Simulation summary

Formula, Case, Functional, Remark, Si-F separation at the saddle point (bond formed in the reaction) [Å], "O-H distance at the transition state (a bond that the reaction forms, shorter of two) [Å]", "O-H distance at the transition state (a bond that the reaction forms, longer of two) [Å]", Interatomic F-H distance in the activated complex (bond cleaved by the reaction) [Å], Interatomic O-H distance in the activated complex (bond cleaved by the reaction) [Å], Interatomic Si-O distance in the activated complex (bond cleaved by the reaction) [Å]
amorphous SiO₂ with a surface OH concentration of 4.1 × 10¹⁴ cm⁻², "etch step (*O)3Si(OH) + HF(g) → (*O)3SiF + H2O(g) (HF replacing OH, with a neighbouring group of the surface as the proton's relay), 1.45 nm² cell, Si site starting with 1.60, 1.63, 1.64 and 1.64 Å bonds to O", r2SCAN+rVV10, "one patch of a glass that a learned potential made; one site of one small amorphous model; the surface is metastable, as it has a lower form", 1.77, 1.05, 1.71, 1.47, 1.01, 1.72